DFT results

1. ordered Ga0.5Al0.5Sb (P-4m2): DFT (r2SCAN) magnetic moment per atom 0.00 Bohr magnetons per atom